{"compound": "CuGaMn", "space_group": "P63/mmc, No. 194", "method": "PBEsol+DMFT", "maximum dynamically screened moment of a d shell in the paramagnetic state [Bohr magnetons]": 3.031, "largest instantaneous d-shell magnetic moment [Bohr magnetons]": 3.301}